| compound | functional | remark | result |
|---|---|---|---|
| Al$_{0.875}$Ga$_{0.125}$N/In$_{0.0625}$Al$_{0.9375}$N heterojunction (substrate: AlN(0001)) | HSE06 + spin-orbit coupling | this method failed a lab check: barrier for holes | hole barrier from the first layer into the second layer -0.134 eV |
| β-Al0.75In0.25GaO3/β-In0.25Ga1.75O3 on β-Al0.75In0.25GaO3(010) | a dielectric-dependent hybrid + spin-orbit coupling | this method failed a lab check: barrier for holes | hole barrier from the first layer into the second layer 0.030 eV |
| CaSnO$_3$/SrHf$_{0.5}$Ti$_{0.5}$O$_3$ heterojunction (substrate: SrHf$_{0.5}$Ti$_{0.5}$O$_3$(001)) | a dielectric-dependent hybrid + spin-orbit coupling | - | hole barrier from the first layer into the second layer -0.526 eV; computed bandgap of the first layer 4.792 eV; computed bandgap of the second layer 4.728 eV |
| β-Al$_{1.5}$In$_{0.5}$O$_3$/β-Al$_{0.25}$Ga$_{1.75}$O$_3$ heterojunction (substrate: β-Al$_{0.25}$Ga$_{1.75}$O$_3$(010)) | a dielectric-dependent hybrid + spin-orbit coupling | this method failed a lab check: barrier for holes | hole barrier from the first layer into the second layer -0.255 eV |
| LaScO$_3$/K$_{0.5}$Ag$_{0.5}$TaO$_3$ heterojunction (substrate: NdScO$_3$(001)) | a dielectric-dependent hybrid + spin-orbit coupling | - | hole barrier from the first layer into the second layer -0.249 eV; computed bandgap of the first layer 6.184 eV; computed bandgap of the second layer 3.565 eV |
| La$_{0.5}$Bi$_{0.5}$GaO$_3$/PbTiO$_3$ heterojunction (substrate: SrTiO$_3$(001)) | a dielectric-dependent hybrid + spin-orbit coupling | - | hole barrier from the first layer into the second layer -0.500 eV; computed bandgap of the first layer 4.110 eV; computed bandgap of the second layer 2.410 eV |
| AlAs$_{0.6875}$P$_{0.3125}$/MgS$_{0.875}$Te$_{0.125}$ heterojunction (substrate: Ge(110)) | HSE06 + spin-orbit coupling | - | hole barrier from the first layer into the second layer 1.204 eV; computed bandgap of the first layer 1.984 eV; computed bandgap of the second layer 3.439 eV |
| β-AlIn$_{0.25}$Ga$_{0.75}$O$_3$/β-Al$_{0.5}$In$_{0.25}$Ga$_{1.25}$O$_3$ heterojunction (substrate: β-Ga$_2$O$_3$($\bar{2}$01)) | a dielectric-dependent hybrid + spin-orbit coupling | this method failed a lab check: barrier for holes | hole barrier from the first layer into the second layer -0.212 eV |
| CaSnO$_3$/LaAl$_{0.5}$In$_{0.5}$O$_3$ heterojunction (substrate: SrTiO$_3$(001)) | a dielectric-dependent hybrid + spin-orbit coupling | - | hole barrier from the first layer into the second layer -0.608 eV; computed bandgap of the first layer 5.189 eV; computed bandgap of the second layer 6.431 eV |
| Si$_{0.09375}$Ge$_{0.90625}$/AlAs$_{0.9375}$Sb$_{0.0625}$ heterojunction (substrate: GaAs(110)) | HSE06 + spin-orbit coupling | - | hole barrier from the first layer into the second layer 1.040 eV; computed bandgap of the first layer 0.745 eV; computed bandgap of the second layer 1.765 eV |
| Al$_{0.6875}$Ga$_{0.3125}$N/AlN heterojunction (substrate: Al$_{0.5}$Ga$_{0.5}$N(0001)) | HSE06 + spin-orbit coupling | this method failed a lab check: barrier for holes | hole barrier from the first layer into the second layer 0.116 eV |
| Al$_{0.8125}$Ga$_{0.1875}$N/In$_{0.125}$Al$_{0.5625}$Ga$_{0.3125}$N heterojunction (substrate: GaN(0001)) | HSE06 + spin-orbit coupling | this method failed a lab check: barrier for holes | hole barrier from the first layer into the second layer -0.124 eV |
| PbSnO$_3$/La$_{0.5}$Bi$_{0.5}$ScO$_3$ heterojunction (substrate: La$_{0.5}$Bi$_{0.5}$ScO$_3$(001)) | a dielectric-dependent hybrid + spin-orbit coupling | - | hole barrier from the first layer into the second layer -0.114 eV; computed bandgap of the first layer 3.020 eV; computed bandgap of the second layer 3.841 eV |
| In$_{0.25}$Al$_{0.75}$N/In$_{0.0625}$Al$_{0.0625}$Ga$_{0.875}$N heterojunction (substrate: GaN(0001)) | HSE06 + spin-orbit coupling | this method failed a lab check: barrier for holes | hole barrier from the first layer into the second layer -0.290 eV |
| Zn$_{0.875}$Mg$_{0.125}$Te/AlAs$_{0.3125}$Sb$_{0.6875}$ heterojunction (substrate: GaSb(110)) | HSE06 + spin-orbit coupling | - | hole barrier from the first layer into the second layer -0.426 eV; computed bandgap of the first layer 2.022 eV; computed bandgap of the second layer 1.460 eV |
| NaNbO$_3$/NaSbO$_3$ heterojunction (substrate: NaNbO$_3$(001)) | a dielectric-dependent hybrid + spin-orbit coupling | - | hole barrier from the first layer into the second layer 0.619 eV; computed bandgap of the first layer 3.531 eV; computed bandgap of the second layer 3.483 eV |